{"compound": "Ti3Rh2Pt2(0 0 1) slab", "space_group": "C2/m, monoclinic", "system": "18.8 Å slab", "method": "HSE06", "density of electronic states g(E) within roughly 0.2 eV on either side of the Fermi level [states/eV per atom]": 0.487}
{"compound": "V2CoNi2Si4", "space_group": "P3m1", "system": "(11-20) surface, 7.5 Å film", "method": "BLYP", "density of electronic states g(E) within roughly 0.2 eV on either side of the Fermi level [states/eV per atom]": 0.683, "spin polarisation in the vicinity of the Fermi level [%]": 28.95, "largest local magnetic moment (spin contribution) [μ_B]": 2.768}
{"compound": "CaScPt2Al(1 0 0) slab", "space_group": "I-4m2, tetragonal", "system": "6.2 Å slab", "method": "r2SCAN", "density of electronic states g(E) within roughly 0.2 eV on either side of the Fermi level [states/eV per atom]": 0.507}
{"compound": "Ir2NiGe4", "system": "(001) film, about 11 Å thick (on the ordered crystal's own axes)", "method": "MS1", "density of electronic states g(E) within roughly 0.2 eV on either side of the Fermi level [states/eV per atom]": 0.495}
{"compound": "Rh4Cu(1 1 0) slab", "space_group": "I4/m, tetragonal", "system": "12.6 Å slab", "method": "WC", "density of electronic states g(E) within roughly 0.2 eV on either side of the Fermi level [states/eV per atom]": 1.373}
{"compound": "Ti3CoS6", "space_group": "R-3, rhombohedral", "method": "HSE06", "density of electronic states g(E) within roughly 0.2 eV on either side of the Fermi level [states/eV per atom]": 0.506}
{"compound": "Bi3SeS3(0 1 0) slab", "space_group": "P2_1/m, monoclinic", "system": "9.6 Å slab", "method": "PBEsol+D3(BJ)", "density of electronic states g(E) within roughly 0.2 eV on either side of the Fermi level [states/eV per atom]": 0.175}
{"compound": "Zr5Ru(1 1 0) slab", "space_group": "P4/mmm, tetragonal", "system": "6.9 Å slab", "method": "HSE06", "density of electronic states g(E) within roughly 0.2 eV on either side of the Fermi level [states/eV per atom]": 0.922}
{"compound": "WIr3", "system": "(100)-oriented slab, ~9 Å thick ({0001} of the parent hexagonal lattice)", "method": "r2SCAN", "density of electronic states g(E) within roughly 0.2 eV on either side of the Fermi level [states/eV per atom]": 0.710}
{"compound": "TiTaZnC", "system": "(11-20)-oriented slab, about 9 Å thick, orientation given in the ordered crystal's axes, with hafnium in place of the outermost titanium", "method": "HSE12s+SOC", "density of electronic states g(E) within roughly 0.2 eV on either side of the Fermi level [states/eV per atom]": 0.396}
{"compound": "Y8FeGa2", "space_group": "C2/m", "system": "(110) surface, 14.3 Å film", "method": "LDA", "density of electronic states g(E) within roughly 0.2 eV on either side of the Fermi level [states/eV per atom]": 1.181}
{"compound": "VIr2(1 0 1) slab", "space_group": "I4_1/amd, tetragonal", "system": "11.2 Å slab", "method": "vdW-DF2", "density of electronic states g(E) within roughly 0.2 eV on either side of the Fermi level [states/eV per atom]": 0.998, "spin polarisation in the vicinity of the Fermi level [%]": 0.88, "largest local magnetic moment (spin contribution) [μ_B]": 0.079}
{"compound": "BaLa2Zn3(1 1 0) slab", "space_group": "P4/mmm, tetragonal", "system": "5.3 Å slab", "method": "r2SCAN", "remark": "doubtful", "density of electronic states g(E) within roughly 0.2 eV on either side of the Fermi level [states/eV per atom]": 1.123}
{"compound": "HfPd4Zn5", "space_group": "P4/mmm", "system": "(101) surface, 9.1 Å film", "method": "r2SCAN+SOC", "density of electronic states g(E) within roughly 0.2 eV on either side of the Fermi level [states/eV per atom]": 0.487}
{"compound": "lithium ozonide(0 1 0) slab", "space_group": "Imm2, orthorhombic", "system": "5.0 Å slab", "method": "optB88-vdW", "density of electronic states g(E) within roughly 0.2 eV on either side of the Fermi level [states/eV per atom]": 0.197}
{"compound": "NbMoS4", "space_group": "Pmmn, orthorhombic", "system": "nanosheet, 1L", "method": "MS-PBEl", "density of electronic states g(E) within roughly 0.2 eV on either side of the Fermi level [states/eV per atom]": 0.434}